Simulation summary

r2SCAN-D4//ωB97X-D3(BJ) run on gas-phase ligand exchange MoCp2Cl2 + AlH3 → MoHCpCl2 + AlH2Cp (remark: not checked against measurements) finished: relative enthalpy ΔH of the singlet TS in step 2 of 2 at 298 K (separated reactants as zero) = -34.7 kJ/mol